Computed values

[PBE] BeLa2P2Te (P-6m2): E_f = -1.0 eV atom⁻¹
[vdW-DF-cx] Sc₂V₂CoCu (P4/mmm) (remark: doubtful: it includes the strain energy of another functional's geometry): E_f = 0.0 eV atom⁻¹
[MACE-MPA-0 (machine-learned potential)] BaAl₂SnO₆ (R3): E_f = -2.5 eV atom⁻¹
[PBEsol] B19 AuCd (Pmma): E_f = -0.2 eV atom⁻¹; vs experimental value: AuCd (phase not stated): formation enthalpy -9.28 kcal/mol (298.15 K)
[PBE] La₂PbSnO₆ (I4/m): E_f = -2.2 eV atom⁻¹
[r2SCAN+rVV10] ScB₂N₃ (Fmm2): E_f = -1.2 eV atom⁻¹
[PBEsol] PbSnZr₂O₆ (P4/mmm): E_f = -2.5 eV atom⁻¹
[PET-MAD-S 1.6 (machine-learned potential)] SnSi₄Ge₅ (I4̄m2): E_f = 0.0 eV atom⁻¹
[PBE+U] Li₂MnTiF₈ (I4̄): E_f = -3.3 eV atom⁻¹
[SevenNet-0 (machine-learned potential)] AuMnSb (I4̄m2) (remark: doubtful): E_f = 0.0 eV atom⁻¹
[PBE] matlockite-type CaFI (P4/nmm): E_f = -2.8 eV atom⁻¹
[revTPSS] TaNbN2 (Imm2) (remark: doubtful: it includes the strain energy of another functional's geometry): E_f = -1.1 eV atom⁻¹
[SevenNet-0 (machine-learned potential)] CaYAsS (P4/mmm): E_f = -1.8 eV atom⁻¹
[LDA] InAlN₂ (P3m1) (remark: doubtful: it includes the strain energy of another functional's geometry): E_f = -0.8 eV atom⁻¹
[PBEsol] Sr₂PbSnO₆ (P4/mmm): E_f = -2.0 eV atom⁻¹
[PBEsol] WMoSi₂C₄ (P3m1), P3m1 chemical order, 30% hetero-pairs: E_f = 0.3 eV atom⁻¹
[PBE] Cr₁₁MnAs₇ (Pm): E_f = 0.0 eV atom⁻¹
[LDA] Sc₂InGaO₆ (P3̄m1): E_f = -2.8 eV atom⁻¹
[PBE] LuLaSn₆ (P4/mmm): E_f = -0.5 eV atom⁻¹
[PBE] FeCu₂ (Fm3̄m): E_f = 0.6 eV atom⁻¹
[r2SCAN] NaCsNbSe2 (P3m1) (remark: doubtful: it includes the strain energy of another functional's geometry): E_f = -0.7 eV atom⁻¹
[PBE] HfZrN₂ (P3̄m1), P3̄m1 chemical order, 12% hetero-pairs: E_f = -1.7 eV atom⁻¹
[PBEsol] Pt₂SiGe (Pmc2₁): E_f = -0.6 eV atom⁻¹
[PBE] GeCP₂H₅I₃ (Amm2): E_f = 0.1 eV atom⁻¹